crystal	symmetry	theory	result
AcAsS<sub>3</sub>	Pna2<sub>1</sub>	r2SCAN+rVV10	Ac-site V<sub>zz</sub> -10.1 ×10²¹ V/m²; EFG asymmetry (Ac) 0.54; As-site V<sub>zz</sub> -12.5 ×10²¹ V/m²; EFG asymmetry (As) 0.27; absolute value of the nuclear quadrupole coupling constant of arsenic 93.7 MHz; highest As NQR frequency 47.4 MHz
Zn<sub>5</sub>PdSr<sub>6</sub>	Cmmm	r2SCAN	Sr 4d partial density of states at the Fermi level per eV per Sr atom 0.86; Pd 4d partial density of states at the Fermi level per eV per Pd atom 0.17; Zn 3d partial density of states at the Fermi level per eV per Zn atom 0.006